{"formula": "HfSnO4", "sg": "C2/m", "xc": "DFT-r2SCAN", "average distance from the Sn site to its 6 nearest neighbors [Å]": 2.072}